Simulation summary

formula & space group & system & theory & remark & result \\
\hline
ZnAlNO & Pmc21 & Cl substituting for O, 1 in 8 & MACE-MPA-0 (machine-learned potential) & - & substitution energy 3.65 eV \\
In4NPAs2 & P-42m & S substituting for As, 1 in 8 & HSE06 & - & substitution energy -0.76 eV \\
Pu3Al & P4mm & - & GGA-PBEsol & - & lattice constant a 4.562 Å; lattice constant c 3.756 Å \\
MgSc$_{2}$Hf & P4/mmm & Mg$_{\mathrm{Sc}}^{0}$ defect, calculated in a cell of 48 atoms & HSE06 & - & density of states within about 0.4 eV of the Fermi level 0.675 states/eV per atom \\
NaFeO$_{6}$I(11-20) slab & P312 & 5.0 Å thick film & vdW-DF2 & doubtful: it includes the strain energy of another functional's geometry & surface energy 0.86 J/m2 \\
Y$_{2}$Sc$_{6}$SbAs$_{7}$ & Imm2 & - & GGA-PBEsol & - & volume 21.4 Å³/atom \\
YbPt$_{3}$ & Pm-3m & Ir$_{\mathrm{Pt}}$ defect, site fraction 1/24 & GGA-PBEsol & doubtful: the cells may be in different spin or electronic states, so their differences needn't come from the stated change & density of states within about 0.4 eV of the Fermi level 2.936 states/eV per atom; spin polarisation near the Fermi level -49.37 %; net spin moment of the cell 5.171 μB \\
Ti2NbIn & Cmcm & - & HSE06 & doubtful: it includes the strain energy of another functional's geometry & energy of formation -0.17 eV/atom \\
Ge5SSe3Te & R3m & (11-20) surface, 7.9 Å film & HSE06 & - & surface energy 0.17 J/m2 \\
Ti$_{2}$Ru & Cmcm & - & PBEsol+DMFT & - & largest lasting moment of a d shell in the paramagnet 0.158 μB; largest instantaneous moment of a d shell 1.639 μB; mass enhancement of the quasiparticles 1.168 \\
Ti$_{12}$CO$_{3}$N$_{2}$ & Cmm2 & - & r²SCAN & - & density of states within about 0.4 eV of the Fermi level 0.517 states/eV per atom \\
B2 CoAl & Pm-3m & Zn$_{\mathrm{Co}}$ defect, site fraction 1/16 & r²SCAN & - & density of states within about 0.4 eV of the Fermi level 0.469 states/eV per atom \\
Cs$_{2}$Rb$_{2}$OAt$_{2}$(1 0 0) slab & I4/mmm & 14.2 Å thick film & HSE06 & - & calculated band gap 1.71 eV \\
ScRu2CoGa4 & R-3m & Fe substituting for Co, 1 in 4 & PET-OMat-S (machine-learned potential) & - & substitution energy 0.46 eV \\
TaW2SnS8 & P3m1 & neutral W vacancy (site 1 of 2), 36-atom cell & HSE06 & - & density of states within about 0.4 eV of the Fermi level 0.179 states/eV per atom \\
Ti$_{3}$Zr$_{2}$C$_{2}$N$_{3}$(1 0 0) slab & C2/m & 13.5 Å thick film & vdW-DF-cx & - & work function 3.51 eV \\